Computed values

Q: What does DFT (r2SCAN) give for Pr$_3$Si$_2$S$_8$Br (space group C2/c)?
A: The elastic constant (C44) is 31.7 GPa, the elastic constant (C55) is 14.3 GPa, the elastic constant (C66) is 21.9 GPa, the elastic constant (C15) is 1.9 GPa, the elastic constant (C25) is -7.3 GPa and the elastic constant (C35) is -14.9 GPa.

Task: estimate the r2SCAN+rVV10 result for Ag2TaF8 (space group C2/m).
Answer: elastic constant (C11) 89.7 GPa, elastic constant (C12) 20.1 GPa, elastic constant (C13) 50.6 GPa, elastic constant (C22) 75.9 GPa, elastic constant (C23) 11.9 GPa and elastic constant (C33) 114 GPa

Q: What does DFT (r2SCAN) give for Ni$_2$YCa (space group Amm2)?
A: The elastic constant (C44) is 34.2 GPa, the elastic constant (C55) is 33.3 GPa and the elastic constant (C66) is 31.5 GPa.

Q: What does DFT (r2SCAN) give for Mg$_4$BaGe$_2$Si (space group P4/mmm)?
A: The elastic constant (C11) is 117 GPa, the elastic constant (C12) is 19.6 GPa, the elastic constant (C13) is 25.6 GPa, the elastic constant (C33) is 100 GPa, the elastic constant (C44) is 47.9 GPa and the elastic constant (C66) is 43.4 GPa.

Task: estimate the r2SCAN+rVV10 result for C$_6$H$_8$Cu$_2$I$_2$N$_2$ (space group P$\bar{1}$).
Answer: elastic constant (C44) 11.5 GPa, elastic constant (C55) 8.8 GPa, elastic constant (C66) 5.4 GPa, elastic constant (C14) 2.7 GPa, elastic constant (C15) 0.1 GPa and elastic constant (C16) 2.0 GPa

Q: What does DFT (r2SCAN) give for Zn$_5$Hf$_4$Mg (space group P4/mmm)?
A: The elastic constant (C11) is 133 GPa, the elastic constant (C12) is 90.1 GPa, the elastic constant (C13) is 92.2 GPa, the elastic constant (C33) is 130 GPa, the elastic constant (C44) is 68.8 GPa and the elastic constant (C66) is 82.5 GPa.

Q: What does DFT (r2SCAN) give for Er3Os4Ge13 (space group Pm-3n)?
A: The elastic constant (C11) is 241 GPa, the elastic constant (C12) is 74.0 GPa and the elastic constant (C44) is 65.4 GPa.

Q: What does DFT (r2SCAN) give for Cs3AlGe2O7 (space group C2/c)?
A: The elastic constant (C11) is 53.8 GPa, the elastic constant (C12) is 24.2 GPa, the elastic constant (C13) is 26.0 GPa, the elastic constant (C22) is 46.3 GPa, the elastic constant (C23) is 14.8 GPa and the elastic constant (C33) is 79.8 GPa.

Q: What does r2SCAN+U give for Cr$_2$AlGaO$_6$ (space group R3)?
A: The elastic constant (C15) is 1.8 GPa.

Task: estimate the DFT (r2SCAN) result for Al$_2$CrTi$_3$ (space group Cmmm).
Answer: elastic constant (C11) 257 GPa, elastic constant (C12) 48.2 GPa, elastic constant (C13) 113 GPa, elastic constant (C22) 265 GPa, elastic constant (C23) 112 GPa and elastic constant (C33) 184 GPa

Task: estimate the DFT (r2SCAN) result for Zr$_3$Sc$_{13}$ (space group Amm2).
Answer: elastic constant (C44) 38.5 GPa, elastic constant (C55) 37.2 GPa and elastic constant (C66) 38.5 GPa

Q: What does DFT (r2SCAN) give for MgPrSi$_2$ (space group I4$_1$/amd)?
A: The elastic constant (C11) is 141 GPa, the elastic constant (C12) is 39.9 GPa, the elastic constant (C13) is 38.1 GPa, the elastic constant (C33) is 185 GPa, the elastic constant (C44) is 54.5 GPa and the elastic constant (C66) is 60.7 GPa.

Task: estimate the DFT (r2SCAN) result for VRh4Zn2Sn (space group P4/mmm).
Answer: elastic constant (C11) 316 GPa, elastic constant (C12) 114 GPa, elastic constant (C13) 167 GPa, elastic constant (C33) 274 GPa, elastic constant (C44) 105 GPa and elastic constant (C66) 49.9 GPa

Q: What does DFT (r2SCAN) give for Nb$_2$Ge (space group I4/mcm)?
A: The elastic constant (C11) is 300 GPa, the elastic constant (C12) is 137 GPa, the elastic constant (C13) is 139 GPa, the elastic constant (C33) is 269 GPa, the elastic constant (C44) is 109 GPa and the elastic constant (C66) is 112 GPa.

Task: estimate the r2SCAN+U result for double perovskite Ca2FeOsO6 (space group P21/c).
Answer: elastic constant (C46) 4.4 GPa

Q: What does DFT (r2SCAN) give for LiSr$_2$CN$_2$Br$_3$ (space group Fd$\bar{3}$m)?
A: The elastic constant (C11) is 70.7 GPa, the elastic constant (C12) is 25.7 GPa and the elastic constant (C44) is 12.4 GPa.

Task: estimate the DFT (r2SCAN) result for AuRuS$_2$O$_8$ (space group P$\bar{1}$).
Answer: elastic constant (C45) -15.9 GPa, elastic constant (C46) 13.1 GPa and elastic constant (C56) -26.7 GPa

Task: estimate the DFT (r2SCAN) result for Ga$_2$Sr$_3$S$_6$ (space group C2/c).
Answer: elastic constant (C11) 93.2 GPa, elastic constant (C12) 15.2 GPa, elastic constant (C13) 25.3 GPa, elastic constant (C22) 70.0 GPa, elastic constant (C23) 27.9 GPa and elastic constant (C33) 59.5 GPa

Q: What does r2SCAN+rVV10 give for InBi$_2$S$_4$Cl (space group C2/m)?
A: The elastic constant (C11) is 82.4 GPa, the elastic constant (C12) is 40.5 GPa, the elastic constant (C13) is 30.7 GPa, the elastic constant (C22) is 116 GPa, the elastic constant (C23) is 34.7 GPa and the elastic constant (C33) is 90.6 GPa.

Q: What does DFT (r2SCAN) give for Al$_3$Ca$_5$ (space group I4/mcm)?
A: The elastic constant (C11) is 47.9 GPa, the elastic constant (C12) is 25.1 GPa, the elastic constant (C13) is 22.8 GPa, the elastic constant (C33) is 39.3 GPa, the elastic constant (C44) is 23.9 GPa and the elastic constant (C66) is 29.6 GPa.

Task: estimate the DFT (r2SCAN) result for PdNa$_2$C$_2$ (space group P$\bar{3}$m1).
Answer: elastic constant (C11) 50.2 GPa, elastic constant (C12) 22.0 GPa, elastic constant (C13) 17.2 GPa, elastic constant (C33) 361 GPa, elastic constant (C44) 9.2 GPa and elastic constant (C14) -6.4 GPa

Q: What does DFT (r2SCAN) give for Al$_4$Au$_2$Sr$_3$ (space group C2/m)?
A: The elastic constant (C11) is 71.9 GPa, the elastic constant (C12) is 35.9 GPa, the elastic constant (C13) is 36.1 GPa, the elastic constant (C22) is 91.4 GPa, the elastic constant (C23) is 36.0 GPa and the elastic constant (C33) is 69.5 GPa.

Q: What does DFT (r2SCAN) give for Sr2CaWO6 (space group P21/c)?
A: The elastic constant (C46) is -6.6 GPa.

Q: What does r2SCAN+U+rVV10 give for K$_4$MnRu$_4$(CO$_3$)$_8$·8H$_2$O (space group P$\bar{1}$)?
A: The elastic constant (C45) is 1.1 GPa, the elastic constant (C46) is -5.7 GPa and the elastic constant (C56) is -3.5 GPa.

Task: estimate the r2SCAN+rVV10 result for C$_{22}$H$_{14}$N$_2$ (space group P$\bar{1}$).
Answer: elastic constant (C45) 3.9 GPa, elastic constant (C46) 0.1 GPa and elastic constant (C56) 3.8 GPa

Task: estimate the DFT (r2SCAN) result for In$_2$ZrSc$_5$ (space group Pbam).
Answer: elastic constant (C11) 136 GPa, elastic constant (C12) 24.1 GPa, elastic constant (C13) 50.6 GPa, elastic constant (C22) 136 GPa, elastic constant (C23) 50.4 GPa and elastic constant (C33) 109 GPa

Q: What does DFT (r2SCAN) give for Sn$_2$CoLa$_4$ (space group I4/mmm)?
A: The elastic constant (C11) is 93.1 GPa, the elastic constant (C12) is 33.4 GPa, the elastic constant (C13) is 30.5 GPa, the elastic constant (C33) is 103 GPa, the elastic constant (C44) is 23.2 GPa and the elastic constant (C66) is 30.0 GPa.

Task: estimate the DFT (r2SCAN) result for Rh$_3$Y$_2$Ge (space group R$\bar{3}$m).
Answer: elastic constant (C11) 244 GPa, elastic constant (C12) 79.3 GPa, elastic constant (C13) 106 GPa, elastic constant (C33) 271 GPa, elastic constant (C44) 31.6 GPa and elastic constant (C14) 5.5 GPa

Q: What does DFT (r2SCAN) give for ZnNa$_2$SiO$_4$ (space group Pna2$_1$)?
A: The elastic constant (C11) is 111 GPa, the elastic constant (C12) is 38.7 GPa, the elastic constant (C13) is 90.2 GPa, the elastic constant (C22) is 117 GPa, the elastic constant (C23) is 70.3 GPa and the elastic constant (C33) is 147 GPa.

Q: What does DFT (r2SCAN) give for Ca6AuIn5 (space group Cmmm)?
A: The elastic constant (C11) is 77.8 GPa, the elastic constant (C12) is 10.1 GPa, the elastic constant (C13) is 34.9 GPa, the elastic constant (C22) is 78.8 GPa, the elastic constant (C23) is 31.5 GPa and the elastic constant (C33) is 51.8 GPa.

Q: What does DFT (r2SCAN) give for InAgCa$_4$N$_2$ (space group Amm2)?
A: The elastic constant (C11) is 108 GPa, the elastic constant (C12) is 24.9 GPa, the elastic constant (C13) is 32.5 GPa, the elastic constant (C22) is 108 GPa, the elastic constant (C23) is 26.0 GPa and the elastic constant (C33) is 67.3 GPa.

Q: What does DFT (r2SCAN) give for Ca2MgGa3 (space group Cm)?
A: The elastic constant (C46) is 10.2 GPa.